trigonal Sc₈B₈N₃Br [P3m1, No. 156] | DFT (r2SCAN) | ΔEf -1.3 eV per atom
Nb4CuC3Bi [P3m1] | DFT (r2SCAN) | B0 166 GPa
orthorhombic intermetallic Hf₁₅Ga₅Sn₄ [Cmcm, No. 63], N at an interstitial site | DFT (r2SCAN) | N binding energy (one added atom) 3.82 eV | ΔV on adding one N atom -3.3 Å3 | ΔM_tot of the cell on adding one N atom 0.00 μB
orthorhombic intermetallic Pd₃Au₃Zn₂Al₄ [Immm, No. 71] | DFT (r2SCAN) | ΔEf -0.6 eV per atom
trigonal CePrF₆ (cerium praseodymium fluoride) [P321, No. 150] | DFT (r2SCAN) | crystal density 6.19 g cm⁻³ | energy relative to the most stable decomposition products 1 meV/atom
cubic Na₃TeF [Pm3̄m, No. 221] | r²SCAN+rVV10 | average volume per atom 20 Å^3/atom
trigonal Sc₂WO₆ (scandium tungsten oxide) [P321, No. 150], (112̄1) face | DFT (r2SCAN) | surface energy 1.1 J/m^2
orthorhombic TbHoIn₂O₆ (terbium holmium indium oxide) [Pmc2₁, No. 26] | hybrid DFT (HSE06) (remark: 4f levels left out) | computed E_gap 4.2 eV
tetragonal Sr₂NiRuO₆ (strontium nickel ruthenium oxide) [P4/mbm, No. 127] | DFT (r2SCAN) | ΔEf -2.0 eV per atom
trigonal Na₃Bi₃Se₄S₂ [P3̄m1, No. 164] | r²SCAN+rVV10 | average volume per atom 25 Å^3/atom
monoclinic NaGdI₄ (sodium gadolinium iodide) [P2/m, No. 10] | hybrid DFT (HSE06) | computed Eg^dir 3.53 eV | crystal density 4.39 g cm⁻³
tetragonal Pd₇S₂ (palladium sulfide) [P4̄m2, No. 115], non-spin-polarized | DFT (r2SCAN) | ΔEf -0.1 eV per atom